crystal	space group	case	method	width of the defect's emission band at half its height, at 300 K [eV]	defect's Huang-Rhys factor
silver metaborate (AgBO2)	Cc	As-for-O substitution	the study of a defect (r²SCAN, along one configuration coordinate)	0.47	10.0
ordered Cd0.5Zn0.5Te0.25Se0.75	C2	K-for-Zn substitution	the study of a defect (r²SCAN+rVV10, along one configuration coordinate)	0.35	25.0
orthorhombic germanium(II) sulfide	-	In-for-Ge substitution	the study of a defect (r²SCAN+rVV10, along one configuration coordinate)	0.26	7.6
CaGa2S4	P21/c	Be on Ga's site	the study of a defect (r²SCAN, along one configuration coordinate)	0.58	31.7
ordered Mg0.8Cd0.2Se	P3m1	As-for-Se substitution	the study of a defect (r²SCAN+rVV10, along one configuration coordinate)	0.36	13.6
realgar (As4S4)	P21/c	C on S's site	the study of a defect (r²SCAN+rVV10, along one configuration coordinate)	0.34	15.9
discandium trisulfide (Sc2S3)	Fddd	As-for-S substitution	the study of a defect (r²SCAN, along one configuration coordinate)	0.34	10.2
ordered Mg0.2Zn0.8Te	P3m1	Bi-for-Te substitution	the study of a defect (r²SCAN+rVV10, along one configuration coordinate)	0.33	17.0